| crystal | space group | case | functional | smallest-magnitude principal value of the ¹³C hyperfine tensor [MHz] | intermediate-magnitude principal value of the ¹³C hyperfine tensor [MHz] | principal ¹³C hyperfine coupling constant of largest magnitude [MHz] | core-polarization contribution to the ¹³C isotropic hyperfine coupling constant [MHz] |
|---|---|---|---|---|---|---|---|
| 3C-SiC | F-43m | interstitial N, 3C polytype, charge 0, spin 1/2, about C2v symmetry, nucleus: C with 4 Si at 1.90 to 1.92 Å, 3.08 Å from the atom with the most spin, mean of 2 alike | HSE06 | 4.10 | 4.29 | 7.31 | -0.41 |
| cubic diamond (C) | - | substitutional Mg, charge -1, spin 1/2, about C3v symmetry, nucleus: C with 3 C at 1.48 to 1.49 Å and 1 Mg at 1.83 Å, 3.03 Å from the atom with the most spin, mean of 3 alike | HSE06 | 1.32 | 1.36 | 18.0 | -5.94 |